First-principles data

Formula & Case & Functional & Remark & log₁₀[k$_{∞}$(100 °C)/(cm³ molec⁻¹ s⁻¹)] & log₁₀[k$_{∞}$(200 °C)/(cm³ molec⁻¹ s⁻¹)] & log₁₀[k$_{∞}$(300 °C)/(cm³ molec⁻¹ s⁻¹)] & log₁₀[k$_{∞}$(400 °C)/(cm³ molec⁻¹ s⁻¹)] \\
\hline
vapor-phase ligand metathesis of MoBr$_{4}$ with SiCl$_{4}$ giving MoBr$_{3}$Cl and SiBrCl$_{3}$ & - & transition-state theory with Eckart tunneling on PW6B95-D3(BJ)//ωB97X-D3(BJ) & not checked against measurements; a lower saddle may exist & -29.4 & -26.3 & -24.2 & -22.7 \\
ligand-exchange pathway from PtCl2(CO)2 + GeH4 to PtHCl(CO)2 + GeH3Cl in the gas phase & - & transition-state theory with Eckart tunneling on ωB97M-V//ωB97X-D3(BJ) & not checked against measurements & -27.5 & -24.5 & -22.5 & -21.1 \\
the gas-phase reaction MoO2(acac)2 + cyclo[NHSiH2NHSiH2] → MoO2(NHSiH2NHSiH2OC(CH3)(CHC(O)(CH3)))(acac) & second reactant: a molecular model of a silazane ring of two Si; surface modeled: silicon nitride; acac: acetylacetonate & transition-state theory with Eckart tunneling on r²SCAN-D4//ωB97X-D3(BJ) (ωB97X-V for some structures) & not checked against measurements; another of the model's groups binds in the highest saddle, which may lie too low; a structure keeps a stray imaginary mode; part of the path wasn't followed, so the barrier may be higher & -20.0 & -19.2 & -18.7 & -18.4 \\
vapor-phase ligand metathesis of SiH$_{2}$Br$_{2}$ with BH$_{3}$ giving SiH$_{3}$Br and BH$_{2}$Br & - & transition-state theory with Eckart tunneling on r²SCAN-D4//ωB97X-D3(BJ) & not checked against measurements & -17.5 & -16.6 & -16.0 & -15.6 \\
gas-phase abstraction Rh(EtCp)(chd) + CH3 → Rh(cyclo[C(CH2CH2)CHCHCHCH])(chd) + CH4 & chd: 1,3-cyclohexadiene & transition-state theory with Eckart tunneling on PW6B95-D3(BJ)//ωB97X-D3(BJ) & not checked against measurements & -18.8 & -17.9 & -17.2 & -16.6 \\
vapor-phase ligand metathesis of Co(CH$_{2}$CHCH$_{2}$)(CO)$_{3}$ with SiH(CH$_{3}$)$_{3}$ giving CoH(CO)$_{3}$ and Si(CH$_{2}$CHCH$_{2}$)(CH$_{3}$)$_{3}$ & - & transition-state theory with Eckart tunneling on r²SCAN-D4//ωB97X-D3(BJ) & not checked against measurements & -35.7 & -31.4 & -28.6 & -26.6 \\
gas-phase protolysis Rh(C2H4)2(acac) + N2H4 → Rh(NH2NH)(C2H4)2 + Hacac & Hacac: acetylacetone (enol), acac: acetylacetonate & transition-state theory with Eckart tunneling on ωB97M-V//ωB97X-D3(BJ) & this method missed its lab check on rates; a lower saddle may exist; another path may be far faster & -27.1 & -24.4 & -22.6 & -21.3 \\
vapor-phase ligand metathesis of SiH$_{2}$I$_{2}$ with SiH(CH$_{3}$)$_{3}$ giving SiH$_{3}$I and SiI(CH$_{3}$)$_{3}$ & - & transition-state theory with Eckart tunneling on CCSD(T)//ωB97X-D3(BJ) & not checked against measurements; part of the path wasn't followed, so the barrier may be higher; its basis overbinds saddles with such heavy atoms, so the barrier is probably too low & -34.9 & -30.6 & -27.7 & -25.7 \\
the gas-phase reaction Mo((CH3)3CN)2(N(CH3)2)2 + SiH3OH → Mo((CH3)3CNH)((CH3)3CN)(N(CH3)2)2(OSiH3) & second reactant: a molecular model of a lone silanol, in its smallest model; surface modeled: silica & transition-state theory with Eckart tunneling on r²SCAN-D4//ωB97X-D3(BJ) & not checked against measurements & -16.7 & -16.5 & -16.4 & -16.3 \\
homogeneous gas-phase protolytic reaction between W(CH$_{3}$)$_{6}$ and CH$_{3}$OH producing W(CH$_{3}$O)(CH$_{3}$)$_{5}$ and CH$_{4}$ & - & transition-state theory with Eckart tunneling on PW6B95-D3(BJ)//ωB97X-D3(BJ) & the same calculation in ωB97M-V missed its lab check on rates & -21.5 & -20.3 & -19.5 & -18.8 \\
gas-phase reaction (CH3C5H4)Rh(C6H8) + CH$_{3}$SH → Rh(CH$_{3}$S)(C6H8) + CH3C5H5 & MeCpH: 1-methylcyclopentadiene, chd: 1,3-cyclohexadiene & transition-state theory with Eckart tunneling on PW6B95-D3(BJ)//ωB97X-D3(BJ) & the same calculation in ωB97M-V missed its lab check on rates; part of the path wasn't followed, so the barrier may be higher & -27.3 & -24.7 & -22.9 & -21.7 \\
the gas-phase abstraction YCl3 + SiCl3 → YCl2 + SiCl4 & - & transition-state theory with Eckart tunneling on CCSD(T)//ωB97X-D3(BJ) & not checked against measurements; in ωB97M-V at 300 °C it's limited by the products' separation, so only an upper bound; overstated, as the saddle lies below the reactants; its basis overbinds saddles with such heavy atoms, so the barrier is probably too low & -18.7 & -16.9 & -15.7 & -14.8 \\
gas-phase abstraction Cu(P(CH3)3)(acac) + O → Cu(P(CH2)(CH3)2)(acac) + OH & acac: acetylacetonate & transition-state theory with Eckart tunneling on ωB97M-V//ωB97X-D3(BJ) & not checked against measurements; in ωB97M-V at 300 °C it's limited by collisions, so only an upper bound; overstated, as the saddle lies below the reactants; the pair may be trapped as a complex & -9.2 & -9.2 & -9.2 & -9.1 \\
gas-phase reaction WCl5 + SiH3OH → W(OSiH3)Cl4 + HCl & second reactant: a molecular model of a lone silanol, in its smallest model; surface modeled: silica & transition-state theory with Eckart tunneling on PW6B95-D3(BJ)//ωB97X-D3(BJ) & not checked against measurements; strong spin-orbit coupling is left out & -14.7 & -14.7 & -14.6 & -14.5 \\
the gas-phase protolysis B(CH3)3 + PH3 → CH3B(CH3)PH2 + CH4 & - & transition-state theory with Eckart tunneling on PBE0-D3(BJ)//ωB97X-D3(BJ) & the same calculation in ωB97M-V missed its lab check on rates & -27.5 & -24.6 & -22.7 & -21.3 \\
the gas-phase protolysis TaCl4I + HI → TaCl3I2 + HCl & - & transition-state theory with Eckart tunneling on PW6B95-D3(BJ)//ωB97X-D3(BJ) & the same calculation in ωB97M-V missed its lab check on rates & -17.1 & -16.4 & -15.9 & -15.5 \\